DFT results

CoPd8 in I4/mmm; GGA-PBEsol; volume: 14.2 Å³ per atom